First-principles data

Calculations on Ir<sub>2</sub>In<sub>5</sub> (space group C2/c) with PBEsol yield a bulk elastic modulus of 107 GPa. Calculations on Mg<sub>6</sub>Ir<sub>2</sub>Ag (space group P-3m1) with MACE-MPA-0 (machine-learned potential) yield a bulk elastic modulus of 84 GPa. With MACE-MPA-0 (machine-learned potential), we obtain for Fe<sub>2</sub>AsTe (space group P6<sub>3</sub>/mmc) a bulk elastic modulus of 46 GPa. With MACE-MPA-0 (machine-learned potential), we obtain for Sc<sub>3</sub>Ag<sub>2</sub>Cu (space group P-3m1) a bulk elastic modulus of 73 GPa. With HSE06, we obtain for Nb<sub>3</sub>Cu (space group Pm-3n) a bulk elastic modulus of 178 GPa. With EAM (force field), we obtain for NiW<sub>8</sub> (space group I4/mmm) a bulk elastic modulus of 269 GPa. With r2SCAN, we obtain for Cs2AuP (space group Cmcm) a bulk elastic modulus of 19 GPa. Calculations on LaCr2AlO6 (space group R3) with MACE-MPA-0+D3(BJ) (machine-learned potential) (remark: not the ground state) yield a bulk elastic modulus of 195 GPa. Calculations on Sr2RhZn (space group P21/m) with SevenNet-l3i5 (machine-learned potential) yield a bulk elastic modulus of 27 GPa. With EAM (force field), we obtain for NiAgCo3 (space group Cm) a bulk elastic modulus of 145 GPa. With PET-OMat-S (machine-learned potential), we obtain for ZrTi<sub>2</sub>S (space group Cmcm) a bulk elastic modulus of 134 GPa. Calculations on C4H6Cl10Sn4 (space group P-1) with rVV10 yield a bulk elastic modulus of 13 GPa.